First-principles data

With r2SCAN on r2SCAN+rVV10 geometries, we obtain for a Si atom (bonded to 2 N and 2 C) of intact adsorbed SiMe2(NMe2)2 on clean Mo(110) surface (surface concentration Γ = 0.89 nm⁻²) (remark: at best metastable, as a reacted form is lower; the hole is probably overscreened in this small cell) a Bader charge of Si with the core hole (hole charge included) of 2.24 e and an adsorbate Bader electron gain in the core-hole state (overstates charge transfer) of 0.52.
With ωB97M-V//r2SCAN+rVV10, we obtain for the reaction O-H* + MoO2Cl2 → O-MoO2Cl* + HCl at a full inhibitor layer of trimethoxy(phenyl)silane (bound by SiPh(OMe)3 + H* → SiC8H11O2* + CH4O; 2.1 per nm²) on a-SiO2 with a surface OH coverage of 4.1 per nm² (supercell area of 1.45 nm²) (remark: not checked against measurements; one patch of a glass that a learned potential made; the slab has a lower form) a transition-state energy relative to the separated reactants of -0.23 eV, a ΔE‡ (from the adsorbed state) of 0.57 eV, an E(adsorbed products) − E(separated reactants) of -0.57 eV and a ΔE, separated reactants → separated products of -0.29 eV.
Calculations on the gas-phase dissociative ionization e⁻ + GaMe2Br → GaMeBr⁺ + CH3 + 2 e⁻ with ωB97M-V//ωB97X-D3(BJ) (remark: not checked against measurements) yield a thermochemical reaction threshold ΔE(0 K) of 10.02 eV.
With r2SCAN+rVV10, we obtain for the etch step (*Ge)(*GeH)(*Si)Si(OH) + HBr(g) → (*Ge)(*GeH)SiBr(OH) + *SiH (HBr breaking the Si-Si back bond) on Si0.5Ge0.5(100) with each Si–Ge dimer capped by OH at Si and H at Ge, alternating sides along the row (Si site, nearest neighbors before the step: O 1.66 Å, Si 2.36 Å, Ge 2.40 Å, Ge 2.47 Å, bond broken: 2.36 Å, cell area: 1.22 nm²) (remark: this method missed its lab check on barriers; a lower path may exist; one random arrangement of the alloy; other bonds change too) an intrinsic activation barrier (referenced to the adsorbed reactants) of 1.15 eV, a transition-state energy relative to the separated reactants of 0.69 eV and a reverse barrier of 1.36 eV.
With LAK + Landauer transport, we obtain for H at the asymmetric grain boundary (Σ75, 52.2°, (3 -4 0)/(2 -11 10)) in face-centered cubic Ir (putative ground state, 3.61 solutes/nm²) (remark: the same calculation in r2SCAN missed its lab check on pure metals' clean boundaries) an excess specific resistance relative to the clean boundary of 0.003 fΩ m², a resistance-area product of 0.618 fΩ m², a mean electron reflectivity seen from the (3 -4 0) grain of 55.5 %, a mean electron reflectivity seen from the (2 -11 10) grain of 54.8 % and a Landauer conductance divided by cross-sectional area of 0.8920 ×10¹⁵ S/m².
Calculations on a shorted capacitor of wurtzite Ga0.67Sc0.33N (0001) between Nb-ended NbN(111) electrodes (8 cation planes thick, ordered alloy with zigzag chains of the rarer cation, rock-salt NbN strained to fit the film, abrupt single-domain model, planes counted from the interface that the polarization points away from) with r2SCAN+rVV10 (remark: not checked against measurements; the electrode is strained by up to 6.2%) yield an out-of-plane polar displacement of cations relative to anions in cation layer 1 of 0.58 Å, an out-of-plane polar displacement of cations relative to anions in cation layer 2 of 0.58 Å, an out-of-plane polar displacement of cations relative to anions in cation layer 3 of 0.58 Å, an out-of-plane polar displacement of cations relative to anions in cation layer 4 of 0.57 Å, an out-of-plane polar displacement of cations relative to anions in cation layer 5 of 0.57 Å and an out-of-plane polar displacement of cations relative to anions in cation layer 6 of 0.59 Å.
Calculations on Al–N bond cleavage in Al(OH)2(H2O)-NHAl(OH)2(H2O) (AlN cluster model) by HF2⁻ and NH4⁺ in aqueous solution (1 M pre-complexed etchant, +3 explicit H2O, new metal-ligand bond forms first) with LC-ωPBE-D3(BJ)/SMD//B3LYP-D4 (remark: this method missed its lab check; the change with temperature is unreliable; the metal has fewer neighbors than in many solids, so may react far more easily than its film; the metal may hold too few waters; ωB97M-V's barriers on metals are below measured ones; forms with a further bridge, which can be much lower, were left out) yield a log10 of the pseudo-first-order Eyring rate constant per bond in s⁻¹ at 80 °C and 1 mol/L preassociated etchant of 6.4.
Calculations on one Ar atom captured by the Al monovacancy in NiAl in Pm-3m with r2SCAN+rVV10 on rescaled r2SCAN geometries (remark: not checked against measurements; the small cell strains the interstitial, raising its energy; the lone vacancy reconstructs, with one Ni atom moved from its own site to a site of Al) yield a log10 of the vacancy concentration per host atom required to trap 50% of the Ar at 100 °C of -74.6, a log10 of the vacancy concentration per host atom required to trap 50% of the Ar at 400 °C of -40.8 and a log10 of the vacancy concentration per host atom required to trap 50% of the Ar at 800 °C of -25.2.
Calculations on substitutional vanadium (V_W) in free-standing ML 2H-WSe2 at 4% tensile biaxial strain with HSE06 hybrid DFT (remark: such sites, shapes and spins missed their lab check) yield a d(V–Se) to the nearest neighbour at q = -1 of 2.53 Å and an atomic charge of V by Bader partitioning, total charge -1 of 1.33 e.
With LC-ωPBE-D3(BJ)/SMD//B3LYP-D4 with no outer waters and a literature proton hydration energy, we obtain for the aqueous-phase conversion of [Pb(H2PO4)(H2O)4]⁺ to [Pb(HPO4)(H2O)3] with release of H2O and H⁺ (ligand, in any protonation state: phosphate) (remark: the same calculation in ωB97M-V/SMD missed its lab check; the method's mean absolute error on like measurements is 4.1 log units) a pKa (25 °C) of 3.3.
With PBEsol on rescaled r2SCAN geometries, we obtain for He trapped at a vacancy of N in TiN in Fm-3m (He next to 3 Ti and 3 N) (remark: not checked against measurements) an interstitial He–vacancy binding energy without zero-point correction (positive = attractive) of 1.71 eV and an energy released when the vacancy captures an interstitial He atom (positive if exothermic, with r²SCAN zero-point correction) of 1.76 eV.
With DFT (PBEsol), we obtain for O-deficient, Sb-doped monoclinic ZrO2 (P21/c), 6.25% of cation sites holding Sb and 1.56% of O sites empty for charge neutrality (0 GPa, Zr30Sb2O63 quasirandom supercell, single configuration) (remark: not checked against measurements) a direction-averaged optical permittivity of 5.46.
Calculations on the gas-phase reaction AlH2(iPr) → AlH2 + iPr with ωB97M-V//PBE0-D3(BJ) (remark: not checked against measurements) yield a bond dissociation enthalpy (BDE) at 298 K of 305.5 kJ mol⁻¹, a ΔG (298 K, 1 bar) of 257 kJ mol⁻¹, a ΔG (500 K, 1 bar) of 223 kJ mol⁻¹ and a ΔG (700 K, 1 bar) of 190 kJ mol⁻¹.
With r2SCAN meta-GGA, we obtain for a Ga atom (with a share of the trapped electrons; neighbours O at 1.84, 1.92 and 1.95 Å; nearest metal Zn at 2.35 Å; 2.82 Å from the defect) at interstitial H (charge -1; as a hydroxyl; nearest metals Zn at 2.3 Å, In at 2.6 Å, Ga at 2.7 Å, In at 2.8 Å and Ga at 2.8 Å) in amorphous In-Ga-Zn-O (In:Ga:Zn = 1:1:4) (remark: such values missed their lab check; a learned potential made the glass; it may ionize in a larger cell; metals trap two of the electrons, and in HSE06 such forms are almost never as stable as charge +1) a ⁷¹Ga quadrupole coupling constant (C_Q) of -23.9 MHz and a quadrupolar asymmetry of 0.39.
Calculations on Ni(acac)2 adsorbed on Ni/Si-terminated NiSi(111) precovered with 1.3 acac per nm² (1.54 nm² cell, acac: acetylacetonate) with rev-vdW-DF2 yield a r_max(Ni–O), adsorbate-internal bonds of 2.19 Å.
With RPBE//rev-vdW-DF2, we obtain for cod adsorbed on Cu(111) (cod: 1,5-cyclooctadiene) (remark: the same calculation in rev-vdW-DF2 missed its lab check) a ΔE_ads (negative for stable adsorption) of 0.47 eV and a ΔEf [CH4(g)/H2(g) reference] of 9.77 eV.